DFT results

compound & symmetry & system & method & formation energy [eV per atom] & observed \\
\hline
NaH2BCO5 & P-1, triclinic & - & r²SCAN+rVV10 & -1.77 & - \\
Cu2S & P-3m1, trigonal & - & r²SCAN+rVV10 & -0.13 & Cu2S (phase not stated): formation enthalpy = -79.5 kJ/mol \\
VReSi2As2 & P21/m, monoclinic & no spin & r2SCAN meta-GGA & -0.31 & - \\
Cs2FeSbSe4 & P-1, triclinic & - & r²SCAN+rVV10 & -0.88 & - \\
BaMnSbP & P4/nmm, tetragonal & - & r2SCAN meta-GGA & -0.94 & - \\
CrOF & Cmcm, orthorhombic & - & r²SCAN+rVV10 & -2.70 & - \\
Ca2MgCdS4 & R-3m, rhombohedral & - & r²SCAN+rVV10 & -1.83 & - \\
As4TeSeS3 & P-1, triclinic & - & r²SCAN+D4 & -0.10 & - \\
Mo2CrSi6 & Fmmm, orthorhombic & - & r2SCAN meta-GGA & -0.38 & - \\
RaCu4SnSe4 & Amm2, orthorhombic & - & HSE06 hybrid DFT & -0.66 & - \\
Li2TiBO5 & P4/nmm, tetragonal & - & r2SCAN meta-GGA & -2.51 & - \\
BaCoSiO4 & Pm, monoclinic & - & r²SCAN+U & -2.69 & - \\
YBiSe3 & Pnma, orthorhombic & - & r²SCAN+rVV10 & -1.26 & - \\
TiTcO4 & I41md, tetragonal & - & r2SCAN meta-GGA & -2.49 & - \\
Cs2O & R-3m, rhombohedral & - & DFT (PBE) & -0.98 & formation enthalpy = -346 kJ/mol, or -1.2 eV/atom (anti-CdCl2 type) \\
MnTiF5 & C2/c & - & r²SCAN+U & -3.33 & - \\
PaSc & I41/amd, tetragonal & no spin & r2SCAN meta-GGA & 0.13 & - \\
Sb2O3 & Iba2, orthorhombic & - & r²SCAN+D4 & -1.41 & Sb2O3 (solid I): formation enthalpy = -1.4687 eV/atom (298 K) \\
NaAgMoO4 & Cmcm, orthorhombic & - & r2SCAN meta-GGA & -1.77 & - \\
KTaCl6 & P4/n, tetragonal & - & r²SCAN+rVV10 & -1.85 & - \\
BiF5 & I4/m & - & r2SCAN meta-GGA & -1.94 & - \\
Ni3ZnN & Pm-3m & - & DFT (PBE) & -0.13 & - \\
CaMo6S8 & R-3, rhombohedral & - & r2SCAN meta-GGA & -1.03 & - \\
VCl2·2H2O & C2/m & - & DFT (PBE) & -1.10 & - \\